Simulation summary

We ran DFT (r2SCAN) on Ag2TaSbO6 (Imm2, orthorhombic) and found that its net spin moment is 0.0 μB/atom.

We ran r2SCAN+rVV10 on Li2Ba4ScOsO6F6 (I4/mmm, tetragonal) and found that its net spin moment is 0.0 μB/atom.

When SnMo3SiN5 (P1, triclinic) is calculated with r2SCAN+rVV10, the net spin moment is 0.0 μB/atom.

When SrNb2O5 (Cmmm, orthorhombic) is calculated with DFT (r2SCAN), the net spin moment is 0.0 μB/atom.

We ran r2SCAN+rVV10 on Si2Bi2Se (P-3, trigonal) and found that its net spin moment is 0.0 μB/atom.

When Bi5Fe3O12 (P1, triclinic) is calculated with r2SCAN+rVV10, the net spin moment is 0.0 μB/atom.

We ran DFT (r2SCAN) on Co5Ni2In11 (F222, orthorhombic) (remark: the magnetic order is undecided) and found that its net spin moment is 0.3 μB/atom.

We ran r2SCAN+rVV10 on ScInSb2 (P1, triclinic) and found that its net spin moment is 0.0 μB/atom.

When rutile manganese(II) fluoride (P4_2/mnm, tetragonal) is calculated with hybrid DFT (HSE06), the net spin moment is 0.0 μB/atom.

When NbWMn6 (Cmme, orthorhombic) is calculated with DFT (r2SCAN), the net spin moment is 0.0 μB/atom.

When AuInMoS4 (P-4m2, tetragonal) is calculated with r2SCAN+rVV10, the net spin moment is 0.0 μB/atom.

We ran DFT (r2SCAN) on CuZnGaS3 (C222) and found that its net spin moment is 0.0 μB/atom.

When BeGe2P2 (I4_1/amd, tetragonal) is calculated with r2SCAN+rVV10, the net spin moment is 0.0 μB/atom.

When Ag2ZnSiS4 (P1, triclinic) is calculated with DFT (r2SCAN), the net spin moment is 0.0 μB/atom.

We ran DFT (r2SCAN) on Sc4Si3 (I-43d, cubic) and found that its net spin moment is 0.0 μB/atom.

When CaCu4O3 (Pmmm, orthorhombic) is calculated with DFT (r2SCAN), the net spin moment is 0.0 μB/atom.

When NiCo2SnO6 (R3, rhombohedral) is calculated with r2SCAN+U+rVV10, the net spin moment is 0.2 μB/atom.

When BaIr5B3 (C2) is calculated with DFT (r2SCAN), the net spin moment is 0.0 μB/atom.

When Ca3ZrO5 (Pnnm, orthorhombic) is calculated with DFT (r2SCAN), the net spin moment is 0.0 μB/atom.

When ZrV2O6 (Pbca, orthorhombic) is calculated with r2SCAN+U (remark: the magnetic order is undecided), the net spin moment is 0.2 μB/atom.

When LaYMo2N6 (C2/c, monoclinic) is calculated with DFT (r2SCAN), the net spin moment is 0.0 μB/atom.

When Pt2In2Te5 (P-3m1, trigonal) is calculated with r2SCAN+rVV10, the net spin moment is 0.0 μB/atom.

When SiSb4 (R-3m, rhombohedral) is calculated with r2SCAN+rVV10, the net spin moment is 0.0 μB/atom.

We ran DFT (r2SCAN) on Co3Rh8Ga5 (Pm-3m) and found that its net spin moment is 0.5 μB/atom.